Calculated properties

Calculations on cadmium mercury zinc telluride (Cd2Hg2ZnTe5) (space group R3m) with PET-OMAD-S (machine-learned potential) yield a formation energy of -0.27 eV per atom. With PET-OMat-S+D3(BJ) (machine-learned potential), we obtain for BiSb3Se3Te3 (space group Pm) a formation energy of -0.22 eV per atom. Calculations on scandium niobium indium carbide (ScNbInC) (space group P63mc) with SevenNet-0 (machine-learned potential) yield a formation energy of -0.60 eV per atom. With SevenNet-l3i5+D3(BJ) (machine-learned potential), we obtain for indium gallium nitride (InGa2N3) (space group Cmc21) a formation energy of -0.40 eV per atom. With r²SCAN+D3(BJ), we obtain for a sheet of In5GaTe3Se3 (space group Cm) (1 layer) a formation energy of -0.48 eV per atom. Calculations on Cs2AgInBrCl5 (space group I4mm) with MACE-MPA-0 (machine-learned potential) yield a formation energy of -1.47 eV per atom. Calculations on intermetallic CoPtCu (space group P3m1) with GGA-PBEsol yield a formation energy of 0.04 eV per atom. Calculations on Ti2ZrSi3O12 (space group P1) with GGA-PBEsol (remark: doubtful: it includes the strain energy of another functional's geometry) yield a formation energy of -2.97 eV per atom. Calculations on calcium plumbate (space group Pbam) with GGA-PBE (remark: doubtful: it includes the strain energy of another functional's geometry) yield a formation energy of -2.20 eV per atom. Calculations on a sheet of PTeAsSe2 (space group Cm) (1 layer) with PBE+D3(BJ) yield a formation energy of 0.09 eV per atom. With PET-MAD-S 1.6 (machine-learned potential), we obtain for HfZrN2 (space group P-6m2) a formation energy of -1.94 eV per atom. With GGA-PBE, we obtain for Sn3Pb3S3TeSe2 (space group Cm) a formation energy of -0.45 eV per atom.